Computed values

Within ωB97X-D3(BJ), gaseous WF5(NHtBu)⁺ (doublet, cation of: (tert-butylamido)pentafluorotungsten) (remark: the ion is at best metastable) is found to have a widest F–W–N angle of 177 deg.